Computed values

When barium and molybdenum co-doped ZrO2, monoclinic P21/c polymorph, 6.25% and 6.25% of cation sites respectively (stress-free, Zr28Ba2Mo2O64 SQS supercell, one configuration) is calculated with r2SCAN (remark: not checked against measurements; the monoclinic phase is strongly distorted), the calculated E_gap (counting any defect levels) is 2.43 eV.
We ran transition-state theory on r2SCAN+rVV10 on the reaction [C2H5S]* + MoCl5 → Cl* + [C2H5S]MoCl4 at a full inhibitor layer of ethanethiol (bound by EtSH → C2H5S* + ½ H2; 6.1 per nm²) on clean tungsten (110) surface (10 Pa gas pressure, 1.48 nm² cell) (remark: not checked against measurements; each molecule is taken to wait as the bound ion; the adsorbed precursor is ionized, so this holds only at about one per cell; with estimated vibrations) and found that its lg(r_net / s⁻¹) per site, competing pathways excluded, T = 250 °C is -9.9, its lg(r_net / s⁻¹) per site, competing pathways excluded, T = 400 °C is -3.6 and its lg(r_net / s⁻¹) per site, competing pathways excluded, T = 550 °C is -1.4.
We ran binary-encounter-Bethe (BEB) theory on Hartree-Fock orbitals with an ωB97M-V threshold on gaseous Si(OMe)3(O2CH) (name: (formato)trimethoxysilane) (remark: not checked against measurements) and found that its electron collisional ionisation rate coefficient in a Maxwellian plasma with kT_e = 2 eV is 1.5e-16 m³/s, its electron collisional ionisation rate coefficient in a Maxwellian plasma with kT_e = 3 eV is 1.7e-15 m³/s, its electron collisional ionisation rate coefficient in a Maxwellian plasma with kT_e = 5 eV is 1.5e-14 m³/s and its electron collisional ionisation rate coefficient in a Maxwellian plasma with kT_e = 10 eV is 9.8e-14 m³/s.
When the etch step NF3(g) → F (on 1 Re) + NF2 (on 1 Re) (NF3 breaking its N-F bond) on clean (0001) surface of rhenium (surface area of 1.05 nm² per cell) is calculated with rev-vdW-DF2//r2SCAN+rVV10 (remark: not checked against measurements), the activation barrier relative to the adsorbed state is -0.02 eV, the ETS − E_separated reactants is -0.45 eV, the reverse reaction barrier is 2.40 eV and the overall barrier (largest rise from any state to a later one) is 0.00 eV.
When AlH2Br(ads) → AlHBr(ads) + H(ads) on Al-terminated γ-TiAl(110) is calculated with harmonic transition-state theory on RPBE//rev-vdW-DF2 (remark: a bond is so stretched that an adsorbate may be little more than its pieces), the log10 k_fwd (s⁻¹) at 200 °C is 11.7, the log10 k_fwd (s⁻¹) at 300 °C is 11.9 and the log10 k_fwd (s⁻¹) at 400 °C is 12.0.
We ran harmonic transition-state theory on rev-vdW-DF2 on the surface reaction CH3O* → HCHO* + H* on the Si-terminated PtSi(011) surface (axes b < a < c) (remark: this method missed its lab check on barriers) and found that its log10 k_fwd (s⁻¹) at 200 °C is -0.9, its log10 k_fwd (s⁻¹) at 300 °C is 1.4, its log10 k_fwd (s⁻¹) at 400 °C is 3.0 and its log10 of the reverse rate constant in s⁻¹ at 300 °C, per site at unit coverages is 3.1.
When Al substituting for Sc at the Σ5 (310)[001] symmetric tilt grain boundary in L12 Al3Sc (substituting on the most open Sc site, one antisite atom per 1.06 nm²) is calculated with r2SCAN (remark: not checked against measurements), the energy change on moving the solute from a substitutional site in bulk Al3Sc to the segregation site is -0.43 eV.
When interstitial Mg in wurtzite AlN (P63mc) (charge +2, no free-carrier scattering, 1e20 defects/cm³, averaged over directions) is calculated with PBEsol (partly with r2SCAN force constants) + T-matrix and Boltzmann transport (remark: the same calculation in r2SCAN missed its lab check on dopants that give free carriers; the defect's scattering is probably a little low), the κ_lat at 300 K with defect-induced IFC changes alone (defect mass set to zero) is 174 W/mK.
When the reaction RhH(CO)2* + H* → Rh(CO)2* + H2* on the Rh(111) surface is calculated with RPBE//rev-vdW-DF2 (remark: this method puts whole depositions too far uphill), the ΔE_rxn (species adsorbed separately) is 0.40 eV.
We ran r2SCAN+rVV10 on HfCl4 adsorbed on bare In0.5Ga0.5As(110) (coverage 0.69 per nm², intact) (remark: the alloy is an ordered stand-in) and found that its shortest Cl-In bond length between adsorbate and surface is 2.83 Å, its shortest Hf-As bond length between adsorbate and surface is 2.67 Å, its shortest Cl-Ga bond length between adsorbate and surface is 2.50 Å and its largest change in d(Hf–Cl) from the free to the adsorbed molecule is 0.201 Å.
When Ti(NH2)Cl2(ads) → Ti(NH2)Cl(ads) + Cl(ads) on TiN(100) with mixed N/Ti termination is calculated with optB88-vdW//rev-vdW-DF2 (remark: this method puts whole depositions too far uphill), the ΔE_rxn (species adsorbed separately) is 0.63 eV.
When an In atom (bonded to 6 O; 3.94 Å from the defect) at an O vacancy holding two H (charge +2; as one H on metal and a hydroxyl; the missing O was bonded to 3 In and 1 Zn; nearest metals Zn at 1.9 Å, In at 2.1 Å, In at 2.2 Å, In at 2.4 Å and In at 3.6 Å) in a-InGaZnO (In:Ga:Zn = 4:1:1) is calculated with LAK on r2SCAN geometries (remark: such values missed their lab check, which had only other elements; a learned potential made the glass), the C_Q(¹¹⁵In) is 146 MHz.
We ran harmonic transition-state theory on RPBE//rev-vdW-DF2 on CH3CH(a) → CH3(a) + CH(a) on the ruthenium (0001) surface and found that its log10 k_fwd (s⁻¹) at 200 °C is 2.2, its log10 k_fwd (s⁻¹) at 300 °C is 4.1, its log10 k_fwd (s⁻¹) at 400 °C is 5.5 and its log10 of the reverse rate constant in s⁻¹ at 300 °C, per site at unit coverages is 1.4.
When Zr5Sn3C (P63/mcm) (r2SCAN structure) is calculated with r2SCAN + SOC + Boltzmann transport with a constant relaxation time (remark: the same calculation in r2SCAN missed its lab check on Hall coefficients for a constant mean free path; so anisotropic that a polycrystal's value can lie far from the mean), the ordinary RH (B ∥ a, B → 0, 295 K) is -5.80 ×10⁻¹⁰ m³/C, the ordinary Hall resistivity per unit field ρH/B at 295 K for weak B along c (negative for electron-like conduction) is -9.23 ×10⁻¹⁰ m³/C and the orientationally averaged weak-field ordinary Hall coefficient at 295 K is -6.95 ×10⁻¹⁰ m³/C.
When Pt in place of one Ir atom in the top plane of the Ir(100) surface is calculated with BEEF-vdW on rescaled rev-vdW-DF2 geometries (remark: the same calculation in rev-vdW-DF2 missed its lab check on pure metals; the real surface reconstructs, unlike this one), the substitutional energy of Pt at the Ir site (μ_Pt and μ_Ir from the pure solids) is -0.47 eV and the E_segr from a like site at 3.8 Å depth to this site (negative if exothermic) is -0.67 eV.
When nickel at the coincidence-lattice interface of molybdenum (110) with the (0001) face of β-phase Si3N4 (substitutional solute on the Mo sublattice at 1.0 Å from the interfacial plane, 1.05 nm² per solute, 15:2 supercell matching, rotation 19.5°, in-plane strain in Si3N4 of 3.6% and 1.5%) is calculated with r2SCAN (remark: not checked against measurements; an idealized interface, with no sites tried inside the Si3N4), the impurity segregation energy with respect to the substitutional position in bulk Mo (negative = attractive) is -0.64 eV.